{"compound": "SnGeSSe3", "system": "sheet", "method": "DFT-LDA", "remark": "doubtful", "conduction band minimum below the vacuum level [eV]": 5.78}